Computed values

r²SCAN+rVV10 gives the reaction Si-CH3 + NH3 → Si-NH2 + CH4 of one molecule with one Si-CH3 bond in organosilicate glass (SiCOH) with CH3/Si = 1/3 (Si₃₀C₁₀O₅₅H₃₀ model) (1.83 Å bond selected for a low-energy activated complex, first shell of 3 O and 1 C for the attacked Si, 3 H and 1 Si for the leaving C, Si–C–neighbor angles 110°, 111°, 112°) (remark: barely checked against measurements; the glass is a bond-switching model; probably about 0.2 eV too low, to judge by coupled cluster on molecules) a transition-state energy (relative to the free gas and the empty glass) of 1.91 eV and an activation barrier (from the molecule's lowest state beside the bond) of 1.85 eV.
RPBE//r²SCAN+rVV10 predicts that an inhibitor layer of pentanenitrile (bound by BuCN → C5H8N* + ½ H2) on bare Cu(111) surface (slab cell with a surface area of 1.48 nm²) (remark: r2SCAN+rVV10 missed its lab check on layers' densities and losses; the full layer is unfavourable at 200 °C and 100 Pa; this layer may not form) has a saturation coverage (until sites run out or further molecules gain over 0.5 eV less than the first) of 6.1 molecules per nm².
r²SCAN+rVV10 predicts that polar Pca2₁ ZrO₂ containing Ca on 3.12% of cation sites together with compensating O-site vacancies on 1.56% of O sites (on a (111) polar-phase template at +3% epitaxial strain, in its own energetically favored orientation, one Zr₃₁CaO₆₃ quasirandom configuration) has a mean Bader charge of Ca of 1.59 e, a mean Bader charge of Zr of 2.69 e and a mean Bader charge of O of -1.35 e.
optB88-vdW//rev-vdW-DF2 gives Mo(NH₂)F₄* dissociation to Mo(NH₂)F₃* and F* on the Mo/N termination of β-Mo₂N(001) (remark: this method puts whole depositions too far uphill) a reaction energy (each species adsorbed separately) of -0.29 eV.